Simulation summary

r2SCAN on r2SCAN+rVV10 geometries gives the adsorbed product of the step O-AlCl2* + H2O → O-AlCl(OH)* + HCl (earlier: AlCl3 monomer binds at O-H and loses Cl as HCl) on amorphous InGaZnO<sub>4</sub> with a surface OH density of 6.9 nm⁻² (coverage 0.86 per nm²) (remark: one small patch, and a learned potential made the glass; the surface is metastable, as it has a lower form; the product may have lower forms) a shift of the vacuum level by the adsorbate (relative to the adsorbate-free surface) of 1.02 eV. scalar-relativistic ωB97M-V predicts that the isolated neutral Ti–Xe diatomic system (lowest electronic state found, relative to the separate atoms) (remark: not checked against measurements) has an interaction energy (1.2 Å apart) of 86.65 eV, an interaction energy (1.3 Å apart) of 60.94 eV, an interaction energy (1.4 Å apart) of 43.07 eV, an interaction energy (1.5 Å apart) of 30.38 eV, an interaction energy (1.6 Å apart) of 21.38 eV and an interaction energy (1.8 Å apart) of 10.67 eV. HSE06-D3(BJ)//r2SCAN+rVV10 predicts that the reaction Mo(CO)6 → Mo(CO)5* + CO at a full inhibitor layer of 1,2,4-triazole (bound by triazole + OH* → C2H2N3* + H2O; 3.4 per nm²), less one molecule per cell, on OH-terminated amorphous SiO<sub>2</sub> (4.1 OH nm⁻²) (1.45 nm² cell) (remark: not checked against measurements; one patch of a glass that a learned potential made; the slab has a lower form) has a transition-state energy (relative to the separated reactants) of 0.97 eV, an activation barrier (from the adsorbed state) of 1.70 eV, a shift of the transition-state energy by the inhibitor (inhibited less uninhibited surface, each at its best site) of 0.71 eV, a reaction energy (from the separated reactants to the adsorbed products) of 0.58 eV and a reaction energy (from the separated reactants to the separated products) of 0.94 eV. ωB97M-V//r2SCAN+rVV10 gives the reaction N-AlMe(OiPr)* + NH3 → N-Al(NH2)(OiPr)* + CH4 (co-reactant's ligand exchange; following N-H* + AlMe2(OiPr) → N-AlMe(OiPr)* + CH4; the grafted Al is bonded to one N and two NH2 of the surface) on β-Si<sub>3</sub>N<sub>4</sub>(0001) bearing 6.0 NH<sub>2</sub> groups and 6.0 NH groups per nm² (1.50 nm² cell) (remark: r2SCAN+rVV10 missed its lab check on barriers; a lower path may exist) an activation barrier (from the adsorbed state) of 1.38 eV, a transition-state energy (relative to the separated reactants) of 1.03 eV, a reverse barrier (from an intermediate) of 2.06 eV and an overall barrier (largest rise from any state to a later one, desorption included) of 1.38 eV. HISS predicts that an As DB (neighbors: 2 Ga, 1 In) with H added, close to the interface between Al<sub>2</sub>O<sub>3</sub> and In<sub>0.5</sub>Ga<sub>0.5</sub>As(110) (0.6 Å into the In0.5Ga0.5As from interface 1, the upper (110) face of In0.5Ga0.5As against Al2O3) (remark: one site in one model; the defect moves or rebonds away from this site; a lower structure may be missing; not checked against measurements) has a binding energy (positive if bound) relative to a free H atom (charge 0 before and after) of 2.20 eV, a binding energy (positive if bound) relative to a free H atom (Fermi level at the VBM of In0.5Ga0.5As) of 2.20 eV, a binding energy (positive if bound) relative to a free H atom (Fermi level at mid-gap of In0.5Ga0.5As) of 1.89 eV and a binding energy (positive if bound) relative to a free H atom (Fermi level at the CBM of In0.5Ga0.5As) of 1.47 eV. r2SCAN+rVV10//rev-vdW-DF2 gives the reaction Sc(N(CH3)2)3(g) + 3 Al(CH3)3(g) → Al3Sc(s) + 3 CH3NCH2(g) + 3 C2H6(g) + 3 CH4(g) (remark: this method missed its lab check, putting depositions too far uphill) an electronic reaction energy of -1.15 eV, a reaction free energy with each gas at 1 bar (200 °C) of -3.31 eV, a reaction free energy with each gas at 1 bar (300 °C) of -3.76 eV and a reaction free energy with each gas at 1 bar (400 °C) of -4.20 eV. PBEsol predicts that Ni4 cluster adsorbed on the clean (-111) surface of monoclinic HfO<sub>2</sub> (lowest form found, unreacted with the surface) (remark: the same calculation in r2SCAN+rVV10 missed its lab check; rests on an intact structure that is metastable against reacting with the surface) has a binding energy per atom against isolated adatoms (positive if bound) of 1.34 eV and an energy to detach one atom as an isolated adatom of 2.02 eV. HSE06 gives a Si vacancy near the interface of SiO2 on the polar faces of 4H-SiC (1.3 Å into the 4H-SiC from interface 2, the C face, (000-1), of 4H-SiC against SiO2, at a site bonded to 4 C) (remark: one site in one model; one charge is only metastable; the defect moves or rebonds away from this site; this method missed its lab check) a vertical level above valence band of 4H-SiC (charge -1 to -2) of 3.98 eV, a relaxation energy after the vertical transition (charge -1 to -2) of 0.49 eV, a vertical level above valence band of 4H-SiC (charge -2 to -1) of 2.56 eV, a relaxation energy after the vertical transition (charge -2 to -1) of 0.94 eV and a mass-weighted displacement ΔQ between the charge states (-1/-2) of 1.5 amu^½ Å. r2SCAN+rVV10 gives an individual Cl atom on the (110) surface of Ta a distance to the nearest Ta atom (at the easiest hop's saddle) of 2.49 Å, a height above the clean surface's outermost atom (at the easiest hop's saddle) of 1.98 Å, a Bader charge (at the easiest hop's saddle) of -0.70 e and a magnitude of its Hirshfeld spin moment (at the easiest hop's saddle) of 0.00 μB. HSE06 on r2SCAN geometries gives an O atom (bonded to 2 In and 2 Zn; 2.63 Å from the defect) at interstitial H (charge -1; as H on metal; nearest metals Zn at 1.9 Å, In at 2.0 Å, In at 2.2 Å, Zn at 3.2 Å and Ga at 3.3 Å) in amorphous In-Ga-Zn oxide (In:Ga:Zn = 5:1:6) (remark: such values missed their lab check; a learned potential made the glass; usually not the lowest form at this charge) a quadrupole coupling C_Q of ¹⁷O of -3.87 MHz. PBEsol gives randomly distributed Mo vacancies in cubic trimolybdenum silicide (#223) (3.1 per 100 lattice sites, or 4% of the Mo sites) a root-mean-square displacement of the atoms from their lattice sites of 0.06 Å and a largest principal strain against the perfect crystal at equal volume (in any cell, uncertain by up to 2 points) of 0.6 %. DD-r2SCAN predicts that the (N<sub>Ge</sub>–V<sub>Ge</sub>) defect complex in diamond-cubic germanium (net spin 1 μB at charge 0 and 0 μB at charge -1) (remark: the spin is unsure; a lower electronic state was found; depends on the cell's size; such values missed their lab check) has an emission width at 0 K (electron capture at charge 0) of 0.07 eV and an emission width at 0 K (hole capture at charge -1) of 0.05 eV. r2SCAN+rVV10 gives one Sn atom on free-standing monolayer 1H-MoSe2 with one Se vacancy in the upper face (at the transition state for passing through) a deformation energy of the sheet of 7.09 eV. r2SCAN+rVV10 gives a freestanding ZrO<sub>2</sub> membrane with (011) faces and 8 cation layers, derived from the monoclinic P21/c polymorph (with 1 × (O added as a peroxide) on each face per 38 Å² cell) (remark: not checked against measurements) a change from the bulk in the spacing between cation layers 1 and 2 (counted from the surface, mean of both faces) of -9.6 %, a change from the bulk in the spacing between cation layers 2 and 3 (counted from the surface, mean of both faces) of 2.1 %, a change from the bulk in the spacing between cation layers 3 and 4 (counted from the surface, mean of both faces) of -0.5 % and a change from the bulk in the spacing between cation layers 4 and 5 (counted from the surface, mean of both faces) of 0.3 %. B3LYP-D4/C-PCM with no outer waters gives Zn(HSO<sub>4</sub>)(H<sub>2</sub>O)<sub>5</sub>⁺ (aq) (octahedral, singlet, ligand bound by 1 sulfuryl O, protonated at sulfuryl O; ligand, in any protonation state: sulfate) a highest harmonic wavenumber of 3824 cm-1. PBEsol on r2SCAN geometries predicts that interstitially incorporated Y in amorphous Si<sub>4</sub>O<sub>5</sub>N<sub>2</sub> (Fermi level at mid-gap) (remark: not checked against measurements; a learned potential made the glass) has a most stable charge state of 1 e. ωB97M-V/SMD//B3LYP-D4 with 12 explicit outer waters plus a DLPNO-CCSD(T) correction found without them gives the formation of [Au(C<sub>2</sub>H<sub>4</sub>NO<sub>2</sub>)(H<sub>2</sub>O)] from [Au(H<sub>2</sub>O)<sub>2</sub>]⁺ and C<sub>2</sub>H<sub>4</sub>NO<sub>2</sub>⁻ in aqueous solution with loss of H<sub>2</sub>O (ligand, in any protonation state: glycinate) (remark: the same calculation in ωB97M-V/SMD missed its lab check; the method's mean absolute error on like measurements is 2.3 log units) a log10 of the binding constant at 25 °C of 12.4. HISS predicts that missing O atom near the interface of amorphous Al<sub>2</sub>O<sub>3</sub> with amorphous InGaZnO<sub>4</sub> (0.4 Å into the amorphous Al2O3 from interface 2, total charge +2, reaction: H in the O vacancy + H on a nearby anion → the vacancy + H2) (remark: one path at one site in one model; not checked against measurements) has a forward barrier of 1.66 eV, a reverse barrier of 0.16 eV and a reaction energy (final less initial state) of 1.50 eV. PBEsol ΔSCF on r2SCAN+rVV10 geometries predicts that an O atom (in C13H17HfO; bonded to C and Hf) of the adsorbed product of the step Si-H* + Hf(MeCp)2Me(OMe) → Si-Hf(MeCp)2(OMe)* + CH4 on silicon (100) surface in the 2×1 reconstruction with one hydrogen atom bonded to each dimer atom (coverage 0.85 per nm²) (remark: not checked against measurements; the product may have lower forms) has a core-level O 1s binding-energy shift (relative to O bonded to C and Hf in gaseous Hf(MeCp)2Me(OMe)) of -0.29 eV. DD-PBE0 predicts that interstitial O in amorphous In-Ga-Zn oxide (In:Ga:Zn = 10:1:1) (at a site where it rests at charge 0 as a peroxide ion, with O bonded to Zn at 2.00 Å, In at 2.14 Å, and O bonded to In at 2.17 Å, In at 2.41 Å) (remark: a learned potential made the glass; not checked against measurements, and a related check on crystals missed; a single hole may be bound too weakly; one site in one model; a lower form of another sort isn't counted) has an effective correlation energy U of -0.73 eV. transition-state theory on rev-vdW-DF2 on r2SCAN+rVV10 geometries predicts that one HCl molecule in hydrogenated amorphous silicon, with 10% H (modelled as H12Si108) (remark: not checked against measurements; a learned potential made the glass; for the intact gas, which may also react with the glass; may be too low, as a cell with no path isn't counted; uncertain by an order of magnitude or more; a real film may be far more permeable) has a log10 of the permeability in mol/(m s Pa) (dilute gas, 25 °C, median over 2 cells) of -53.9, a log10 of the permeability in mol/(m s Pa) (dilute gas, 200 °C, median over 2 cells) of -39.7 and a log10 of the permeability in mol/(m s Pa) (dilute gas, 400 °C, median over 2 cells) of -32.5. r2SCAN-D4//ωB97X-D3(BJ) gives the gas-phase dissociative electron attachment e⁻ + BMeCl2 → BCl2 + CH3⁻ (remark: not checked against measurements) a thermochemical threshold energy at 0 K of 4.30 eV. rev-vdW-DF2 predicts that SiFI3(ads) → SiI3(ads) + F(ads) on Si-terminated NbSi2(10-12) (remark: this method missed its lab check; the path may rise further; only an estimate, as no saddle converged) has an activation barrier from the adsorbed reactant of 0.32 eV and an energy of the transition state relative to the gas-phase reactant of -0.44 eV. LAK on r2SCAN geometries gives an O atom (neighbours Zn at 1.90 Å (which has 4 O), In at 2.13 Å (6 O), In at 2.15 Å (5 O); 3.86 Å from the defect) at an O vacancy holding one H (charge -1; as H on metal; the missing O was bonded to 3 In and 1 Ga; nearest metals Ga at 1.6 Å, In at 2.2 Å, In at 2.4 Å, In at 2.5 Å and Ga at 3.4 Å) in amorphous indium gallium zinc oxide with an atomic ratio of In:Ga:Zn = 2:1:2 (remark: such values missed their lab check; a learned potential made the glass; it may ionize in a larger cell; metals trap two of the electrons, and in HSE06 such forms are almost never as stable as charge +1; includes a lasting rearrangement of the glass) a quadrupole coupling C_Q of ¹⁷O of 4.18 MHz and a field-gradient asymmetry η of 0.35.